* La2MgRhO6 (P21/c): DFT-r2SCAN (remark: may be too low, without LO-TO splitting) highest lattice vibrational frequency 678 cm^-1
* A15 SiW3: DFT-r2SCAN T_c assuming an effective Coulomb repulsion μ* of 0.10 1.7 K, T_c assuming an effective Coulomb repulsion μ* of 0.16 0.40 K